DFT results

CeNi3In2 (space group P6/mmm, hexagonal) / PBE / rigidity modulus: 24.9 GPa / elastic modulus: 69 GPa